| formula | symmetry | system | functional | valence band maximum below the vacuum level [eV] |
|---|---|---|---|---|
| (112̄0) Y₂PdAs₂ surface | P6₃mc | 4.2 Å film | rMS-RPBEl | 4.0 |